| formula | symmetry | functional | imaginary part of the interband dielectric function at 3 eV | imaginary part of the interband dielectric function at 5 eV |
|---|---|---|---|---|
| Cu1 Mg11 Y1 | C2/m | r²SCAN | 6.7 | 1.5 |
| Al3 Cu1 Sn2 Y3 | P-62m | r²SCAN | 15 | 6.5 |